DFT results

dissociative electron attachment to gas-phase Mo(CO)₅(N₂) producing Mo(CO)₅⁻ and N₂ by ωB97M-V//ωB97X-D3(BJ) (remark: not checked against measurements) → Eth (thermochemical, 0 K) -1.00 eV
dissociation of gas-phase CF₂ClCF₂Cl on electron capture into neutral Cl and a loose fragment complex of overall formula CF₂ClCF₂⁻, parent molecule: 1,2-dichlorotetrafluoroethane by CCSD(T)//ωB97X-D3(BJ) (remark: not checked against measurements) → Eth (thermochemical, 0 K) 1.11 eV
appearance of O⁺ from gaseous SOF₃ under electron impact (co-products: SF₃ + 2 e⁻) by ωB97M-V//ωB97X-D3(BJ) (remark: not checked against measurements) → Eth (thermochemical, 0 K) 17.75 eV
electron-induced dipolar dissociation of gaseous CHF₂CN into F⁻ and CHFCN⁺, parent molecule: difluoroacetonitrile by ωB97M-V//ωB97X-D3(BJ) (remark: not checked against measurements) → Eth (thermochemical, 0 K) 11.00 eV
gas-phase dissociative electron attachment e⁻ + B(OEt) → B⁻ + OEt by CCSD(T)//ωB97X-D3(BJ) (remark: not checked against measurements; a structure keeps a stray imaginary mode) → Eth (thermochemical, 0 K) 5.94 eV
gas-phase electron-impact dissociative ionization e + ZnF(OH) → ZnF⁺ + OH + 2e by CCSD(T)//ωB97X-D3(BJ) (remark: not checked against measurements) → Eth (thermochemical, 0 K) 13.60 eV
gas-phase dissociative electron attachment e⁻ + AuMe(PMe3) → AuMe⁻ + PMe3 by B2GP-PLYP-D3(BJ)//ωB97X-D3(BJ) (remark: not checked against measurements) → Eth (thermochemical, 0 K) 1.55 eV
the gas-phase dissociative electron attachment e⁻ + nBu → CH3CH2CH2CH + H⁻, parent molecule: butyl radical by PBE0-D3(BJ)//ωB97X-D3(BJ) (remark: not checked against measurements; a ground state's spin is unsure) → Eth (thermochemical, 0 K) 3.90 eV
O⁻ production by DEA to gas-phase TaOCl₃ with TaCl₃ as the neutral fragment by CCSD(T)//ωB97X-D3(BJ) (remark: not checked against measurements; a ground state's spin is unsure) → Eth (thermochemical, 0 K) 6.78 eV
gas-phase dissociative ionization e⁻ + SiMe3(CH2Ph) → SiMe3⁺ + CH2Ph + 2 e⁻ by B2GP-PLYP-D3(BJ)//ωB97X-D3(BJ) (remark: not checked against measurements; spin-contaminated) → Eth (thermochemical, 0 K) 9.72 eV
dissociative ionization of gaseous Fe(CO)₃(NH₃) by electron impact to give Fe(CO)₃ + NH₃⁺ + 2 e⁻ by ωB97M-V//ωB97X-D3(BJ) (remark: not checked against measurements) → Eth (thermochemical, 0 K) 11.32 eV
gas-phase dissociative electron attachment e⁻ + GaCpMe2 → GaCpMe⁻ (rearranged) + CH3 by ωB97M-V//ωB97X-D3(BJ) (remark: not checked against measurements) → Eth (thermochemical, 0 K) 1.44 eV
gas-phase dissociative ionization e⁻ + Sb(iPr)Cl2 → Sb(iPr)Cl⁺ + Cl + 2 e⁻ by ωB97M-V//ωB97X-D3(BJ) (remark: not checked against measurements) → Eth (thermochemical, 0 K) 11.16 eV
gas-phase dissociative ionization e⁻ + TeMe(SiH3) → Te(SiH3) + CH3⁺ + 2 e⁻ by r²SCAN-D4//ωB97X-D3(BJ) (remark: not checked against measurements) → Eth (thermochemical, 0 K) 12.16 eV
appearance of Cl⁺ from gaseous SbCl₂Br under electron impact (co-products: SbClBr + 2 e⁻) by B2GP-PLYP-D3(BJ)//ωB97X-D3(BJ) (remark: not checked against measurements) → Eth (thermochemical, 0 K) 16.17 eV
the gas-phase dissociative ionization e⁻ + SnCl3 → SnCl2⁺ + Cl + 2 e⁻ by CCSD(T)//ωB97X-D3(BJ) (remark: not checked against measurements) → Eth (thermochemical, 0 K) 11.77 eV
the gas-phase dissociative ionization e⁻ + SiH3(iBu) → SiH2(iBu) + H⁺ + 2 e⁻ by CCSD(T)//ωB97X-D3(BJ) (remark: not checked against measurements) → Eth (thermochemical, 0 K) 17.52 eV
H-loss channel forming TiHCl₂⁻ in DEA to gaseous TiH₂Cl₂ by B2GP-PLYP-D3(BJ)//ωB97X-D3(BJ) (remark: not checked against measurements) → Eth (thermochemical, 0 K) 0.46 eV
the gas-phase dissociative electron attachment e⁻ + TiF4(NH3) → TiF4⁻ + NH3 by B2GP-PLYP-D3(BJ)//ωB97X-D3(BJ) (remark: not checked against measurements) → Eth (thermochemical, 0 K) -0.86 eV
the gas-phase dissociative electron attachment e⁻ + NI → N + I⁻ by B2GP-PLYP-D3(BJ)//ωB97X-D3(BJ) (remark: not checked against measurements) → Eth (thermochemical, 0 K) -1.40 eV
gas-phase dissociative ionization e⁻ + HiPr-fmd → CH3CHNCHNHCH(CH3)2 + CH3⁺ + 2 e⁻, parent molecule: N,N'-diisopropylformamidine by ωB97M-V//ωB97X-D3(BJ) → Eth (thermochemical, 0 K) 13.00 eV
F-loss channel forming GaI₂⁻ in DEA to gaseous GaFI₂ by CCSD(T)//ωB97X-D3(BJ) (remark: not checked against measurements) → Eth (thermochemical, 0 K) 1.95 eV
gas-phase dissociative ionization e⁻ + IrCp(CO)(NH3) → IrCp(NH3)⁺ + CO + 2 e⁻ by PBE0-D3(BJ)//ωB97X-D3(BJ) (remark: not checked against measurements) → Eth (thermochemical, 0 K) 8.67 eV
formation of the CH₂CFCF₂⁺ fragment ion via e⁻ + CF₃CF=CH₂ → CH₂CFCF₂⁺ + F + 2e⁻ in the gas phase, parent molecule: 2,3,3,3-tetrafluoropropene by B2GP-PLYP-D3(BJ)//ωB97X-D3(BJ) (remark: this method's mean absolute error is over its lab check's limit) → Eth (thermochemical, 0 K) 12.95 eV